Computed values

When ZnSe (001) with a TiSi₂ overlayer is calculated with r2SCAN meta-GGA, the γ_int is 1.14 J m⁻².
We ran r2SCAN meta-GGA on O-terminated diamond (111) with a Ta₃B₄ overlayer and found that its γ_int is -5.16 J m⁻².